DFT results

tetragonal CaY2In9 [P4/mmm], Sn_In (site 1 of 4), 1 out of 18 / PBEsol / substitution energy: -0.09 eV
tetragonal CuInSiTe4 [I-4] / HSE06 / calculated largest spacing between adjacent energy levels near the Fermi level: 1.898 eV / calculated energy gap between occupied and unoccupied states: 1.898 eV
tetragonal Hf3Sc3Ru4Ga2 [I4/mmm] / TM / formation enthalpy: -0.69 eV per atom
Ca2Ru2O7 [I41/amd], F substituting for O (next to 2 Ru), 1 in 28 / PBEsol / density of states within about 0.4 eV of the Fermi energy: 0.592 states/eV per atom
tetragonal FeIr2Rh(100) [I4/mmm], 7.6 Å thin film / HSE03 / E_vac − E_F: 4.74 eV
orthorhombic TaWS4 [Pmmn], two-dimensional crystal, 1-layer-thick film / HSE06+D3(BJ) / calculated energy gap: 0.00 eV
monoclinic Rb2PbSn2Se4 [C2/m] / LDA (remark: doubtful: it includes the strain energy of another functional's geometry) / formation enthalpy: -0.77 eV per atom
monoclinic Hf2Ti2Se7Te [Pm] / r2SCAN+D3(BJ) / formation enthalpy: -1.34 eV per atom
tetragonal Co2AuS4 [I4_1/amd], neutral V_Co, vs. pure elements, 28 atoms/cell / HSE06 (remark: doubtful: it includes the strain energy of another functional's geometry) / formation enthalpy: 4.58 eV
triclinic Na3Fe3Se6HO23 [P1] / HSE06 / calculated largest spacing between adjacent energy levels near the Fermi level: 1.826 eV / calculated energy gap between occupied and unoccupied states: 0.395 eV / maximum spin magnetic moment on a single atom: 4.167 μ_B
Hf2Se3Te [C2/m], Sb substituting for Te, 1 in 4 / r2SCAN+D3(BJ) / density of states within about 0.4 eV of the Fermi energy: 0.160 states/eV per atom
triclinic Ta3NbV2N3 [P1] / PBEsol / density of states within about 0.4 eV of the Fermi energy: 0.498 states/eV per atom / mixing enthalpy with respect to Cm TaNbN and Cm TaVN: 14.29 meV/atom
monoclinic Ca4O3F2 [C2/m], Cl_O (6-fold site), 1 out of 9 / r2SCAN (remark: doubtful: two programs disagree under PBEsol) / substitution energy: 3.53 eV
tetragonal BaIrGe(100) [P4/nmm], 6.3 Å thin film / HSE06 (remark: doubtful: it includes the strain energy of another functional's geometry) / E_surf: 0.79 J/m²
HfSe2, two-dimensional crystal / HISS / ionization potential (IP): 6.52 eV
orthorhombic Ta2Rh3(010) [Fdd2], 9.8 Å thin film / HSE12s / E_vac − E_F: 4.53 eV
orthorhombic Pt2B(010) [Pnnm], 5.6 Å thin film / r2SCAN+SOC / E_surf: 2.07 J/m²
BaPd2Al5 [Immm], (010) surface, 18.3 Å film / BEEF-vdW / density of states within about 0.2 eV of the Fermi energy: 0.393 states/eV per atom
tetragonal La4SnSe3 [I4/mmm], Sb_Sn, 1 out of 4 / PBEsol / substitution energy: -0.81 eV
tetragonal Pd3Al [P4/mbm], neutral V_Pd (site 2 of 3), supercell of 32 atoms, under aluminum-rich conditions / PBEsol (remark: doubtful: a label or description may not fit the structure that was computed) / formation enthalpy: 0.77 eV
hexagonal PbO [P6_3mc], two-dimensional crystal, thickness of 2 layers / LDA (remark: doubtful) / ionization potential (IP): 4.67 eV
FeCu2Al4 [I4/mmm] / EAM (force field) / elastic stiffness c11: 129.1 GPa / elastic stiffness c12: 62.66 GPa / elastic stiffness c13: 87.95 GPa / elastic stiffness c33: 96.58 GPa / elastic stiffness c44: -17.70 GPa
rhombohedral Pt3Ni4(11-20) [R-3m], 5.3 Å thin film / r2SCAN / density of states within about 0.2 eV of the Fermi energy: 0.989 states/eV per atom / spin polarisation in the vicinity of the Fermi level: -33.41 % / maximum spin magnetic moment on a single atom: 1.112 μ_B
rhombohedral VMoF6 [R-3], neutral Va_V, 32-atom host supercell / PBEsol / calculated energy gap between occupied and unoccupied states: 0.000 eV